Calculated properties

Within DFT (r2SCAN), Cs2InCrI3Cl3 (Fmm2) is found to have a hole eff. mass (directional harmonic avg.) of 0.195 m0 and a maximum local spin moment of 2.973 Bohr magnetons.
Within r2SCAN+D3(BJ), a sheet of BiTe2 (C2/m) (2 layers) is found to have a hole eff. mass (directional harmonic avg.) of 0.192 m0.
Rb2SrSnTe4 (I-42m) was studied in DFT (PBEsol) (remark: doubtful), where its hole eff. mass (directional harmonic avg.) equals 1.319 m0.
K2NH5 (No. 8) was studied in DFT (PBEsol) (remark: doubtful), where its hole eff. mass (directional harmonic avg.) equals 3.973 m0.
Within DFT (r2SCAN), Fr4NaLi3Te4 (No. 121) is found to have a hole eff. mass (directional harmonic avg.) of 0.845 m0 and a mixing energy relative to FrNaTe and FrLiTe in the P4/nmm structure of 7.326 meV per atom.
BaMgY2O5 (No. 71) was studied in mBEEF (remark: doubtful), where its hole eff. mass (directional harmonic avg.) equals 1.554 m0.
Within r2SCAN+rVV10, double perovskite La2FeCoO6 (No. 148) (remark: doubtful) is found to have a hole eff. mass (directional harmonic avg.) of 3.131 m0.
Within DFT (r2SCAN), Rb4HClBr2 (No. 10) (remark: doubtful) is found to have a hole eff. mass (directional harmonic avg.) of 4.982 m0.